Relaxed structures from a DFT study of these cases:
- MoO2Cl2 adsorbed on a full inhibitor layer of 1,3-diisopropylimidazol-2-ylidene (bound by IiPr → C9H15N2* + ½ H2; 1.7 per nm²) on bare TiN(100)
- the reaction MoO2Cl2 → MoO2Cl* + Cl* at a full inhibitor layer of 1,3-diisopropylimidazol-2-ylidene (bound by IiPr → C9H15N2* + ½ H2; 1.7 per nm²) on bare TiN(100)
- MoO2Cl2 adsorbed on a full inhibitor layer of 1,3-diisopropylimidazol-2-ylidene (bound by IiPr → C9H15N2* + ½ H2; 1.7 per nm²), less one molecule per cell, on bare TiN(100)
- the reaction MoO2Cl2 → MoO2Cl* + Cl* at a full inhibitor layer of 1,3-diisopropylimidazol-2-ylidene (bound by IiPr → C9H15N2* + ½ H2; 1.7 per nm²), less one molecule per cell, on bare TiN(100)

They can include metastable forms and reference structures, such as a clean host or a free molecule. Learned potentials proposed many of the starting structures, and made any amorphous part.

A slab (C27Cl2H45MoN86O2Ti80), relaxed in r2SCAN+rVV10 with the first 80 atoms held:
243
Lattice="13.3585 0 0 0 13.3585 0 0 0 25" pbc="T T F"
N 0 0 6
N 6.679 0 6
Ti 4.676 0.668 6
Ti 11.355 0.668 6
N 2.672 1.336 6
N 9.351 1.336 6
Ti 0.668 2.004 6
Ti 7.347 2.004 6
N 5.343 2.672 6
N 12.023 2.672 6
Ti 3.34 3.34 6
Ti 10.019 3.34 6
N 1.336 4.008 6
N 8.015 4.008 6
Ti 6.011 4.676 6
Ti 12.691 4.676 6
N 4.008 5.343 6
N 10.687 5.343 6
Ti 2.004 6.011 6
Ti 8.683 6.011 6
N 0 6.679 6
N 6.679 6.679 6
Ti 4.676 7.347 6
Ti 11.355 7.347 6
N 2.672 8.015 6
N 9.351 8.015 6
Ti 0.668 8.683 6
Ti 7.347 8.683 6
N 5.343 9.351 6
N 12.023 9.351 6
Ti 3.34 10.019 6
Ti 10.019 10.019 6
N 1.336 10.687 6
N 8.015 10.687 6
Ti 6.011 11.355 6
Ti 12.691 11.355 6
N 4.008 12.023 6
N 10.687 12.023 6
Ti 2.004 12.691 6
Ti 8.683 12.691 6
Ti 0 0 8.112
Ti 6.679 0 8.112
N 4.676 0.668 8.112
N 11.355 0.668 8.112
Ti 2.672 1.336 8.112
Ti 9.351 1.336 8.112
N 0.668 2.004 8.112
N 7.347 2.004 8.112
Ti 5.343 2.672 8.112
Ti 12.023 2.672 8.112
N 3.34 3.34 8.112
N 10.019 3.34 8.112
Ti 1.336 4.008 8.112
Ti 8.015 4.008 8.112
N 6.011 4.676 8.112
N 12.691 4.676 8.112
Ti 4.008 5.343 8.112
Ti 10.687 5.343 8.112
N 2.004 6.011 8.112
N 8.683 6.011 8.112
Ti 0 6.679 8.112
Ti 6.679 6.679 8.112
N 4.676 7.347 8.112
N 11.355 7.347 8.112
Ti 2.672 8.015 8.112
Ti 9.351 8.015 8.112
N 0.668 8.683 8.112
N 7.347 8.683 8.112
Ti 5.343 9.351 8.112
Ti 12.023 9.351 8.112
N 3.34 10.019 8.112
N 10.019 10.019 8.112
Ti 1.336 10.687 8.112
Ti 8.015 10.687 8.112
N 6.011 11.355 8.112
N 12.691 11.355 8.112
Ti 4.008 12.023 8.112
Ti 10.687 12.023 8.112
N 2.004 12.691 8.112
N 8.683 12.691 8.112
N 13.353 0.002 10.246
Ti 4.696 0.66 10.22
Ti 11.329 0.673 10.245
N 2.668 1.334 10.238
Ti 0.631 2.023 10.231
Ti 3.359 3.325 10.216
Ti 10.045 3.323 10.239
N 1.332 4.009 10.237
N 8.017 3.997 10.243
Ti 6.006 4.663 10.222
Ti 12.649 4.667 10.228
N 4.008 5.347 10.232
N 10.683 5.344 10.241
Ti 2.004 6.008 10.221
Ti 8.711 6.007 10.211
N 0 6.678 10.228
N 6.684 6.681 10.228
Ti 4.679 7.371 10.224
Ti 11.362 7.357 10.226
N 2.667 8.021 10.228
N 9.349 8.028 10.237
Ti 0.65 8.707 10.225
Ti 7.32 8.7 10.238
N 12.026 9.349 10.24
Ti 3.375 10.02 10.228
Ti 10.059 10.036 10.237
N 1.335 10.694 10.229
Ti 12.653 11.348 10.231
Ti 5.981 11.369 10.248
N 4.004 12.025 10.248
Ti 2.032 12.68 10.221
Ti 8.705 12.695 10.233
N 9.354 1.336 10.257
Ti 7.346 1.973 10.34
N 5.351 2.666 10.27
N 12.019 2.669 10.258
N 5.346 9.361 10.251
N 8.017 10.691 10.257
N 10.686 12.026 10.256
N 6.685 13.345 10.25
Ti 13.348 0.018 12.223
Ti 2.661 1.339 12.216
Ti 1.346 4.016 12.226
Ti 8.019 4.077 12.236
Ti 4.011 5.345 12.219
Ti 6.666 6.707 12.209
Ti 13.357 6.673 12.212
Ti 2.666 8 12.221
Ti 9.361 8.015 12.222
Ti 1.336 10.701 12.225
Ti 8.009 10.673 12.248
N 4.65 0.663 12.337
N 3.326 3.349 12.341
N 10.016 3.349 12.287
N 6.014 4.706 12.339
N 12.7 4.709 12.348
N 8.668 6.039 12.322
N 0.686 8.676 12.332
N 3.315 10.007 12.312
N 5.998 11.33 12.331
N 12.712 11.371 12.344
N 1.99 12.71 12.327
N 8.718 12.654 12.306
N 11.37 0.664 12.365
N 0.675 2.015 12.383
N 7.362 2.029 12.366
Ti 5.32 2.676 12.398
Ti 12.055 2.74 12.442
Ti 10.666 5.348 12.413
N 2.005 6.011 12.386
N 4.668 7.343 12.372
N 11.358 7.34 12.357
N 7.353 8.687 12.393
Ti 12.061 9.329 12.397
Ti 5.324 9.361 12.431
N 10.019 10.001 12.351
Ti 3.979 12.005 12.438
Ti 6.661 0.003 12.467
Ti 9.373 1.317 12.502
Ti 10.722 11.951 12.5
O 9.238 1.463 14.382
H 8.641 3.631 14.421
H 1.801 10.469 14.44
O 6.765 13.19 14.398
Mo 7.368 1.551 14.457
H 0.044 7.143 14.514
H 2.123 8.574 14.475
C 10.222 5.08 14.623
H 8.064 5.327 14.612
H 6.833 7.696 14.639
C 12.266 9.504 14.631
C 11.996 3.226 14.713
C 5.109 9.653 14.683
C 3.603 11.741 14.665
H 1.486 12.201 14.723
H 0.512 1.355 14.779
H 1.512 3.66 14.779
H 9.635 7.136 14.823
C 10.826 11.633 14.753
H 3.349 0.505 14.878
Cl 5.381 2.914 14.894
C 8.808 4.596 14.929
H 4.638 6.558 14.903
H 9.036 10.396 14.865
H 10.846 0.434 14.953
H 11.355 6.904 15.031
C 2.149 11.371 14.968
H 8.728 12.148 14.987
H 2.434 6.939 15.123
H 12.433 13.016 15.138
C 10.388 6.462 15.25
N 11.144 4.123 15.29
C 1.912 7.882 15.293
N 11.707 10.545 15.297
N 4.442 10.677 15.289
C 9.416 11.349 15.264
H 2.655 2.465 15.42
C 0.422 7.607 15.433
C 11.362 12.926 15.352
C 3.877 13.053 15.39
H 4.934 13.299 15.406
C 1.695 2.951 15.594
H 5.908 5.539 15.602
C 6.346 7.662 15.622
N 12.98 8.828 15.595
C 0.557 1.941 15.701
C 5.38 6.488 15.701
N 5.619 8.93 15.725
N 12.644 2.666 15.781
H 8.628 4.37 15.989
H 1.99 11.137 16.032
H 2.314 8.341 16.201
H 0.554 5.644 16.285
H 10.229 6.494 16.339
H 9.379 11.274 16.362
H 11.23 12.984 16.443
H 3.512 13.061 16.429
H 1.774 3.528 16.519
H 7.993 6.658 16.544
C 0.2 6.631 16.584
C 12.045 10.509 16.636
H 1.591 0.36 16.705
C 11.212 4.052 16.667
H 4.861 6.49 16.663
C 7.42 7.568 16.695
H 8.099 8.422 16.66
C 4.539 10.579 16.661
C 12.848 9.439 16.822
C 0.756 1.028 16.901
Cl 7.588 1.454 16.858
H 12.51 6.544 16.853
C 5.274 9.482 16.939
C 12.167 3.154 16.978
H 13.229 0.425 17.098
H 10.571 4.627 17.311
H 11.689 11.232 17.345
H 4.107 11.303 17.326
H 0.768 6.933 17.467
H 6.98 7.506 17.691
H 13.327 9.07 17.712
H 1.003 1.6 17.797
H 12.532 2.822 17.933
H 5.596 9.08 17.882

A slab (C27Cl2H45MoN86O2Ti80), relaxed in r2SCAN+rVV10 with the first 80 atoms held:
243
Lattice="13.3585 0 0 0 13.3585 0 0 0 25" pbc="T T F"
N 0 0 6
N 6.679 0 6
Ti 4.676 0.668 6
Ti 11.355 0.668 6
N 2.672 1.336 6
N 9.351 1.336 6
Ti 0.668 2.004 6
Ti 7.347 2.004 6
N 5.343 2.672 6
N 12.023 2.672 6
Ti 3.34 3.34 6
Ti 10.019 3.34 6
N 1.336 4.008 6
N 8.015 4.008 6
Ti 6.011 4.676 6
Ti 12.691 4.676 6
N 4.008 5.343 6
N 10.687 5.343 6
Ti 2.004 6.011 6
Ti 8.683 6.011 6
N 0 6.679 6
N 6.679 6.679 6
Ti 4.676 7.347 6
Ti 11.355 7.347 6
N 2.672 8.015 6
N 9.351 8.015 6
Ti 0.668 8.683 6
Ti 7.347 8.683 6
N 5.343 9.351 6
N 12.023 9.351 6
Ti 3.34 10.019 6
Ti 10.019 10.019 6
N 1.336 10.687 6
N 8.015 10.687 6
Ti 6.011 11.355 6
Ti 12.691 11.355 6
N 4.008 12.023 6
N 10.687 12.023 6
Ti 2.004 12.691 6
Ti 8.683 12.691 6
Ti 0 0 8.112
Ti 6.679 0 8.112
N 4.676 0.668 8.112
N 11.355 0.668 8.112
Ti 2.672 1.336 8.112
Ti 9.351 1.336 8.112
N 0.668 2.004 8.112
N 7.347 2.004 8.112
Ti 5.343 2.672 8.112
Ti 12.023 2.672 8.112
N 3.34 3.34 8.112
N 10.019 3.34 8.112
Ti 1.336 4.008 8.112
Ti 8.015 4.008 8.112
N 6.011 4.676 8.112
N 12.691 4.676 8.112
Ti 4.008 5.343 8.112
Ti 10.687 5.343 8.112
N 2.004 6.011 8.112
N 8.683 6.011 8.112
Ti 0 6.679 8.112
Ti 6.679 6.679 8.112
N 4.676 7.347 8.112
N 11.355 7.347 8.112
Ti 2.672 8.015 8.112
Ti 9.351 8.015 8.112
N 0.668 8.683 8.112
N 7.347 8.683 8.112
Ti 5.343 9.351 8.112
Ti 12.023 9.351 8.112
N 3.34 10.019 8.112
N 10.019 10.019 8.112
Ti 1.336 10.687 8.112
Ti 8.015 10.687 8.112
N 6.011 11.355 8.112
N 12.691 11.355 8.112
Ti 4.008 12.023 8.112
Ti 10.687 12.023 8.112
N 2.004 12.691 8.112
N 8.683 12.691 8.112
Ti 4.695 0.663 10.218
Ti 11.327 0.671 10.247
N 2.666 1.335 10.24
Ti 0.628 2.022 10.236
Ti 3.359 3.324 10.218
Ti 10.045 3.322 10.242
N 1.331 4.008 10.236
N 8.018 3.998 10.244
Ti 6.007 4.663 10.22
Ti 12.648 4.668 10.233
N 4.007 5.347 10.233
N 10.682 5.344 10.244
Ti 1.999 6.005 10.22
Ti 8.712 6.008 10.211
N 0.001 6.678 10.229
N 6.686 6.681 10.228
Ti 4.685 7.369 10.221
Ti 11.367 7.355 10.234
N 2.668 8.02 10.229
N 9.352 8.029 10.239
Ti 0.648 8.704 10.226
Ti 7.323 8.7 10.236
N 12.027 9.349 10.242
Ti 3.375 10.025 10.22
Ti 10.06 10.036 10.237
N 1.336 10.694 10.236
Ti 12.656 11.35 10.237
Ti 5.986 11.368 10.245
N 4.005 12.028 10.239
Ti 2.028 12.683 10.224
Ti 8.703 12.696 10.234
N 6.683 13.347 10.249
N 13.351 0.002 10.251
N 9.354 1.335 10.259
Ti 7.348 1.974 10.339
N 5.352 2.667 10.27
N 12.017 2.668 10.263
N 5.348 9.361 10.25
N 8.017 10.691 10.255
N 10.685 12.026 10.26
Ti 13.346 0.015 12.231
Ti 2.662 1.337 12.22
Ti 1.346 4.013 12.223
Ti 8.021 4.074 12.238
Ti 4.011 5.347 12.219
Ti -0.001 6.667 12.228
Ti 6.669 6.709 12.209
Ti 2.672 8.004 12.206
Ti 9.366 8.018 12.223
Ti 1.347 10.699 12.233
N 4.648 0.669 12.328
N 3.325 3.35 12.34
N 10.013 3.347 12.294
N 6.015 4.709 12.332
N 12.698 4.704 12.341
N 8.668 6.041 12.32
N 0.696 8.676 12.344
N 3.323 10.004 12.297
N 10.018 9.995 12.332
Ti 7.999 10.672 12.25
N 6.002 11.332 12.317
N 1.991 12.707 12.339
N 8.706 12.658 12.304
N 11.366 0.661 12.377
N 0.673 2.014 12.385
N 7.362 2.03 12.364
Ti 5.323 2.682 12.401
Ti 12.043 2.74 12.45
Ti 10.661 5.355 12.415
N 2.011 6.011 12.38
N 4.668 7.345 12.369
N 11.359 7.343 12.365
N 7.354 8.686 12.388
Ti 12.086 9.343 12.398
Ti 5.316 9.353 12.432
N 12.708 11.374 12.355
Ti 3.99 12.01 12.408
Ti 6.656 0.012 12.465
Ti 9.37 1.313 12.516
Ti 10.704 11.942 12.501
O 9.215 1.423 14.392
H 8.695 3.582 14.425
O 6.684 13.228 14.4
Mo 7.339 1.572 14.461
H 12.934 6.265 14.479
C 10.199 5.112 14.63
H 8.024 5.251 14.6
H 1.114 8.279 14.568
C 12.199 9.504 14.638
H 2.36 10.045 14.614
H 1.552 11.649 14.589
C 3.727 11.749 14.629
C 11.961 3.244 14.724
H 7.019 7.691 14.72
C 5.244 9.734 14.685
H 8.697 10.462 14.712
C 10.605 11.513 14.738
H 2.935 0.352 14.809
H 0.396 1.311 14.784
H 1.592 3.483 14.764
H 9.463 7.108 14.846
Cl 5.386 2.982 14.895
C 8.805 4.56 14.924
H 4.603 7.003 14.925
H 8.563 12.235 14.875
C 2.401 11.073 14.984
H 10.822 0.291 15.079
H 1.193 5.881 15.104
H 11.194 7.024 15.094
H 4.661 0.28 15.204
N 4.78 10.897 15.227
C 9.15 11.366 15.158
H 12.334 12.715 15.208
N 11.15 4.184 15.3
C 0.282 6.45 15.297
C 10.266 6.496 15.277
N 11.333 10.319 15.288
C 3.715 13.114 15.292
C 11.258 12.713 15.419
C 0.635 7.916 15.479
H 2.615 2.281 15.561
C 1.672 2.822 15.633
H 5.695 5.769 15.588
N 12.82 8.793 15.637
C 0.475 1.882 15.713
C 5.324 6.789 15.716
C 6.477 7.786 15.671
N 5.963 9.161 15.699
N 12.613 2.689 15.791
H 8.631 4.34 15.986
H 2.25 11.032 16.074
H 13.158 6.041 16.189
H 9.017 11.257 16.244
H 10.082 6.497 16.36
H 2.547 7.596 16.381
H 3.44 13.072 16.359
H 1.711 3.453 16.525
C 5.245 11.063 16.512
H 11.136 12.689 16.514
C 1.6 8.065 16.648
C 11.367 10.081 16.649
H 1.338 0.175 16.685
C 11.262 4.156 16.676
H 7.83 6.527 16.736
H 4.821 6.848 16.685
C 7.437 7.538 16.82
H 8.275 8.237 16.815
C 5.984 9.97 16.814
C 0.593 0.939 16.903
Cl 7.537 1.437 16.864
H 1.793 9.109 16.889
C 12.3 9.128 16.869
C 12.194 3.232 16.986
H 13.005 0.445 17.115
H 5.059 11.948 17.09
H 10.662 4.771 17.32
H 10.759 10.625 17.349
H 1.226 7.559 17.542
H 6.536 9.735 17.704
H 0.925 1.47 17.797
H 6.919 7.605 17.778
H 12.644 8.687 17.787
H 12.58 2.916 17.938

A slab (C27H45N86Ti80), relaxed in r2SCAN+rVV10 with the first 80 atoms held:
238
Lattice="13.3585 0 0 0 13.3585 0 0 0 25" pbc="T T F"
N 0 0 6
N 6.679 0 6
Ti 4.676 0.668 6
Ti 11.355 0.668 6
N 2.672 1.336 6
N 9.351 1.336 6
Ti 0.668 2.004 6
Ti 7.347 2.004 6
N 5.343 2.672 6
N 12.023 2.672 6
Ti 3.34 3.34 6
Ti 10.019 3.34 6
N 1.336 4.008 6
N 8.015 4.008 6
Ti 6.011 4.676 6
Ti 12.691 4.676 6
N 4.008 5.343 6
N 10.687 5.343 6
Ti 2.004 6.011 6
Ti 8.683 6.011 6
N 0 6.679 6
N 6.679 6.679 6
Ti 4.676 7.347 6
Ti 11.355 7.347 6
N 2.672 8.015 6
N 9.351 8.015 6
Ti 0.668 8.683 6
Ti 7.347 8.683 6
N 5.343 9.351 6
N 12.023 9.351 6
Ti 3.34 10.019 6
Ti 10.019 10.019 6
N 1.336 10.687 6
N 8.015 10.687 6
Ti 6.011 11.355 6
Ti 12.691 11.355 6
N 4.008 12.023 6
N 10.687 12.023 6
Ti 2.004 12.691 6
Ti 8.683 12.691 6
Ti 0 0 8.112
Ti 6.679 0 8.112
N 4.676 0.668 8.112
N 11.355 0.668 8.112
Ti 2.672 1.336 8.112
Ti 9.351 1.336 8.112
N 0.668 2.004 8.112
N 7.347 2.004 8.112
Ti 5.343 2.672 8.112
Ti 12.023 2.672 8.112
N 3.34 3.34 8.112
N 10.019 3.34 8.112
Ti 1.336 4.008 8.112
Ti 8.015 4.008 8.112
N 6.011 4.676 8.112
N 12.691 4.676 8.112
Ti 4.008 5.343 8.112
Ti 10.687 5.343 8.112
N 2.004 6.011 8.112
N 8.683 6.011 8.112
Ti 0 6.679 8.112
Ti 6.679 6.679 8.112
N 4.676 7.347 8.112
N 11.355 7.347 8.112
Ti 2.672 8.015 8.112
Ti 9.351 8.015 8.112
N 0.668 8.683 8.112
N 7.347 8.683 8.112
Ti 5.343 9.351 8.112
Ti 12.023 9.351 8.112
N 3.34 10.019 8.112
N 10.019 10.019 8.112
Ti 1.336 10.687 8.112
Ti 8.015 10.687 8.112
N 6.011 11.355 8.112
N 12.691 11.355 8.112
Ti 4.008 12.023 8.112
Ti 10.687 12.023 8.112
N 2.004 12.691 8.112
N 8.683 12.691 8.112
Ti 4.673 0.639 10.22
N 2.666 1.335 10.239
N 9.354 1.334 10.245
Ti 0.638 2.012 10.235
Ti 7.348 2.006 10.225
N 5.343 2.668 10.237
Ti 3.341 3.334 10.217
Ti 10.055 3.346 10.228
N 1.329 4.011 10.244
N 8.021 4.003 10.228
Ti 6.012 4.688 10.223
Ti 12.657 4.664 10.237
N 4.005 5.349 10.235
N 10.687 5.346 10.243
Ti 2 6.016 10.22
Ti 8.707 5.993 10.221
N 6.685 6.681 10.231
N 13.357 6.68 10.242
Ti 4.68 7.37 10.229
Ti 11.361 7.351 10.238
N 2.664 8.027 10.238
N 9.349 8.016 10.237
Ti 0.641 8.706 10.228
Ti 7.32 8.689 10.244
N 5.344 9.35 10.246
Ti 3.376 10.035 10.241
Ti 10.061 10.023 10.223
N 1.335 10.695 10.246
N 8.015 10.68 10.234
Ti 5.982 11.341 10.229
Ti 12.653 11.358 10.25
Ti 2.018 12.688 10.237
Ti 8.703 12.671 10.229
N 0.002 13.357 10.245
N 6.687 13.351 10.231
Ti 11.361 0.669 10.256
N 12.023 2.667 10.256
N 12.025 9.351 10.251
N 4.007 12.023 10.251
N 10.683 12.027 10.252
Ti 6.69 0.015 12.229
Ti 2.674 1.334 12.221
Ti 9.361 1.331 12.231
Ti 5.343 2.678 12.22
Ti 1.349 4.021 12.23
Ti 8.002 3.993 12.228
Ti 4.004 5.34 12.219
Ti 6.686 6.682 12.229
Ti 13.345 6.679 12.227
Ti 2.658 8.012 12.223
Ti 9.37 8.004 12.216
Ti 1.35 10.705 12.227
Ti 8.004 10.666 12.229
Ti 13.336 0.009 12.256
N 4.676 0.684 12.344
N 10.01 3.319 12.307
N 8.672 6.014 12.338
N 10.011 9.995 12.295
N 6.036 11.349 12.313
N 11.343 0.665 12.395
N 0.679 2.011 12.375
N 7.347 2.003 12.393
Ti 12.047 2.719 12.425
N 3.342 3.341 12.393
N 6.007 4.676 12.389
N 12.701 4.703 12.355
Ti 10.66 5.319 12.407
N 2.002 6.017 12.405
N 4.667 7.339 12.367
N 11.351 7.343 12.378
N 0.673 8.692 12.361
N 7.362 8.673 12.383
Ti 5.312 9.342 12.406
Ti 12.036 9.383 12.418
N 3.316 10.026 12.362
N 12.698 11.379 12.365
Ti 4.059 12.021 12.43
Ti 10.643 11.997 12.433
N 2.009 12.698 12.385
N 8.669 12.69 12.354
H 8.187 4.675 14.448
H 12.624 0.514 14.465
H 7.123 7.39 14.517
H 8.127 11.173 14.523
H 6.703 12.636 14.473
C 10.327 4.995 14.646
H 4.645 7.021 14.618
H 0.132 7.738 14.607
H 1.945 9.517 14.649
H 9.17 9.718 14.612
H 5.569 0.648 14.687
H 9.134 3.175 14.686
C 12.121 3.196 14.712
C 5.087 9.561 14.679
C 12.052 9.82 14.697
C 10.266 11.612 14.686
C 4.593 12.074 14.682
H 1.263 2.119 14.794
H 9.453 6.94 14.786
H 0.867 13.124 14.773
H 9.148 0.044 14.936
H 3.101 0.225 14.933
H 6.642 5.714 14.948
C 9.046 4.226 14.965
C 9.037 10.74 14.967
C 5.787 12.977 14.98
H 2.508 7.891 15.059
C 0.075 0.389 15.193
H 11.169 6.949 15.156
H 10.842 0.286 15.336
N 11.404 4.206 15.289
C 10.249 6.377 15.284
C 6.647 6.754 15.275
N 4.889 10.753 15.307
N 11.4 10.865 15.297
C 1.866 8.717 15.386
H 2.535 11.972 15.389
C 3.394 12.647 15.415
C 10.02 12.935 15.405
C 5.226 7.209 15.525
C 0.438 8.221 15.538
C 0.623 1.744 15.601
N 12.899 2.73 15.743
N 5.166 8.661 15.709
N 12.859 9.333 15.69
H 8.788 4.262 16.038
H 8.815 10.687 16.047
H 13.012 13.214 16.046
H 6.051 12.999 16.05
H 7.263 6.829 16.175
H 2.267 9.091 16.333
H 4.525 5.4 16.413
H 0.879 6.323 16.438
H 9.977 6.373 16.355
H 9.753 12.816 16.47
H 3.602 12.887 16.472
C 11.692 4.321 16.631
C 11.793 11.001 16.612
H 2.242 0.952 16.747
C 4.596 6.455 16.684
C 0.321 7.229 16.685
C 4.912 10.597 16.68
C 1.433 1.661 16.883
C 12.641 3.406 16.918
H 3.593 6.82 16.91
H 12.643 6.946 16.862
C 5.078 9.28 16.935
C 12.728 10.052 16.857
H 1.868 2.625 17.153
H 11.203 5.031 17.271
H 11.382 11.751 17.263
H 4.796 11.419 17.361
H 5.205 6.517 17.589
H 0.737 7.637 17.61
H 0.821 1.302 17.714
H 13.299 9.838 17.743
H 13.149 3.207 17.841
H 5.119 8.747 17.867

A slab (C27Cl2H45MoN86O2Ti80), relaxed in r2SCAN+rVV10 with the first 80 atoms held:
243
Lattice="13.3585 0 0 0 13.3585 0 0 0 25" pbc="T T F"
N 0 0 6
N 6.679 0 6
Ti 4.676 0.668 6
Ti 11.355 0.668 6
N 2.672 1.336 6
N 9.351 1.336 6
Ti 0.668 2.004 6
Ti 7.347 2.004 6
N 5.343 2.672 6
N 12.023 2.672 6
Ti 3.34 3.34 6
Ti 10.019 3.34 6
N 1.336 4.008 6
N 8.015 4.008 6
Ti 6.011 4.676 6
Ti 12.691 4.676 6
N 4.008 5.343 6
N 10.687 5.343 6
Ti 2.004 6.011 6
Ti 8.683 6.011 6
N 0 6.679 6
N 6.679 6.679 6
Ti 4.676 7.347 6
Ti 11.355 7.347 6
N 2.672 8.015 6
N 9.351 8.015 6
Ti 0.668 8.683 6
Ti 7.347 8.683 6
N 5.343 9.351 6
N 12.023 9.351 6
Ti 3.34 10.019 6
Ti 10.019 10.019 6
N 1.336 10.687 6
N 8.015 10.687 6
Ti 6.011 11.355 6
Ti 12.691 11.355 6
N 4.008 12.023 6
N 10.687 12.023 6
Ti 2.004 12.691 6
Ti 8.683 12.691 6
Ti 0 0 8.112
Ti 6.679 0 8.112
N 4.676 0.668 8.112
N 11.355 0.668 8.112
Ti 2.672 1.336 8.112
Ti 9.351 1.336 8.112
N 0.668 2.004 8.112
N 7.347 2.004 8.112
Ti 5.343 2.672 8.112
Ti 12.023 2.672 8.112
N 3.34 3.34 8.112
N 10.019 3.34 8.112
Ti 1.336 4.008 8.112
Ti 8.015 4.008 8.112
N 6.011 4.676 8.112
N 12.691 4.676 8.112
Ti 4.008 5.343 8.112
Ti 10.687 5.343 8.112
N 2.004 6.011 8.112
N 8.683 6.011 8.112
Ti 0 6.679 8.112
Ti 6.679 6.679 8.112
N 4.676 7.347 8.112
N 11.355 7.347 8.112
Ti 2.672 8.015 8.112
Ti 9.351 8.015 8.112
N 0.668 8.683 8.112
N 7.347 8.683 8.112
Ti 5.343 9.351 8.112
Ti 12.023 9.351 8.112
N 3.34 10.019 8.112
N 10.019 10.019 8.112
Ti 1.336 10.687 8.112
Ti 8.015 10.687 8.112
N 6.011 11.355 8.112
N 12.691 11.355 8.112
Ti 4.008 12.023 8.112
Ti 10.687 12.023 8.112
N 2.004 12.691 8.112
N 8.683 12.691 8.112
Ti 4.654 0.663 10.229
Ti 11.351 0.671 10.245
N 9.354 1.334 10.246
Ti 0.661 2.014 10.225
Ti 7.365 2.027 10.199
N 5.346 2.666 10.241
N 12.02 2.663 10.25
Ti 10.036 3.351 10.234
Ti 5.997 4.668 10.222
Ti 12.65 4.664 10.218
N 10.688 5.349 10.24
Ti 2.012 6.006 10.213
Ti 8.702 5.966 10.222
N 0 6.682 10.239
N 6.69 6.68 10.242
Ti 4.678 7.364 10.219
Ti 11.357 7.355 10.239
N 2.662 8.029 10.241
N 9.346 8.009 10.241
Ti 0.639 8.706 10.24
Ti 7.327 8.701 10.235
Ti 3.378 10.037 10.237
Ti 10.064 10.023 10.225
N 1.337 10.695 10.248
N 8.015 10.682 10.23
Ti 5.975 11.334 10.223
Ti 12.649 11.345 10.247
Ti 2.029 12.691 10.226
Ti 8.706 12.664 10.23
N 6.684 13.355 10.232
N 2.663 1.335 10.268
Ti 3.344 3.339 10.283
N 1.334 4.012 10.252
N 8.017 4.005 10.266
N 4.008 5.356 10.258
N 5.345 9.347 10.25
N 12.026 9.349 10.256
N 4.009 12.025 10.252
N 10.683 12.024 10.256
N 13.357 13.354 10.25
Ti 6.697 0 12.219
Ti 9.367 1.335 12.24
Ti 6.701 6.678 12.229
Ti 13.336 6.693 12.236
Ti 2.651 8.026 12.224
Ti 9.365 7.998 12.221
Ti 1.358 10.699 12.24
Ti 7.997 10.663 12.236
Ti 13.311 13.353 12.24
N 4.685 0.654 12.29
N 0.646 2.002 12.316
N 7.343 1.97 12.284
Ti 5.391 2.679 12.313
N 10.016 3.332 12.332
N 3.338 3.362 12.288
Ti 1.319 4.038 12.279
N 6.028 4.697 12.28
N 12.708 4.684 12.29
N 1.98 6.042 12.328
N 10.012 9.984 12.286
N 6.038 11.353 12.309
N 8.667 12.693 12.338
N 11.347 0.655 12.391
Ti 2.634 1.252 12.429
Ti 12.049 2.696 12.42
Ti 8.019 3.994 12.44
Ti 10.675 5.321 12.416
Ti 4.026 5.453 12.432
N 8.68 6.006 12.369
N 4.676 7.369 12.363
N 11.348 7.353 12.355
N 0.671 8.695 12.389
N 7.363 8.669 12.375
Ti 5.327 9.341 12.429
Ti 12.05 9.397 12.448
N 3.329 10.03 12.368
N 12.691 11.377 12.371
N 2.002 12.681 12.39
Ti 4.072 12.021 12.481
Ti 10.619 11.984 12.453
O 2.651 1.697 14.276
Mo 3.568 3.314 14.306
O 3.884 5.147 14.284
H 7.888 11.277 14.404
H 6.688 12.973 14.433
H 8.799 9.723 14.506
C 11.005 5.27 14.628
H 13.201 5.405 14.56
C 10.055 11.522 14.641
H 5.378 0.826 14.667
C 11.918 2.964 14.657
H 5.664 7.008 14.722
H 12.301 6.963 14.677
C 5.315 9.629 14.693
C 11.968 9.819 14.746
H 1.451 10.298 14.727
C 4.662 12.132 14.694
H 0.54 1.455 14.774
Cl 7.719 3.61 14.764
H 9.018 0.013 14.878
H 9.957 7.106 14.907
H 0.556 7.982 14.852
C 8.748 10.758 14.856
C 5.732 13.194 14.948
C 12.334 5.918 14.992
H 12.68 12.688 15.058
H 10.735 0.187 15.195
N 11.092 3.903 15.198
H 8.944 5.673 15.181
H 3.121 0.153 15.268
C 9.935 6.089 15.321
H 2.668 9.168 15.349
N 11.085 10.689 15.326
N 5.182 10.856 15.275
H 2.597 11.84 15.289
C 9.887 12.879 15.325
C 3.428 12.501 15.511
C 1.7 9.631 15.558
C 0.048 1.277 15.73
N 12.181 2.1 15.679
C 0.599 8.607 15.741
N 5.665 8.811 15.731
C 5.684 7.341 15.764
N 12.669 9.316 15.815
H 3.543 7.105 15.88
H 8.47 10.704 15.92
C 13.154 13.156 15.924
H 6.029 13.276 16.002
H 12.479 5.912 16.08
H 7.822 7.342 16.087
H 0.75 12.658 16.099
H 7.029 5.769 16.305
H 10.121 6.211 16.402
H 9.661 12.823 16.401
C 10.787 3.582 16.504
C 4.427 6.848 16.462
C 6.932 6.842 16.466
H 1.803 10.248 16.453
Cl 4.258 3.056 16.554
H 4.453 5.765 16.567
C 5.476 10.795 16.622
H 3.603 12.468 16.596
H 1.097 2.9 16.709
C 11.2 10.669 16.7
H 1.925 1.353 16.778
C 0.947 1.827 16.829
C 11.469 2.451 16.807
H 1.572 6.979 16.756
H 12.52 12.97 16.793
C 5.774 9.513 16.909
C 0.846 7.758 16.983
C 12.209 9.827 17.008
H 10.104 4.162 17.097
H 13.294 7.277 17.333
H 10.573 11.258 17.342
H 5.439 11.654 17.265
H 6.871 7.013 17.544
H 4.35 7.302 17.454
H 11.511 1.884 17.72
H 0.519 1.641 17.817
H 1.256 8.362 17.796
H 6.038 9.046 17.84
H 12.641 9.567 17.958
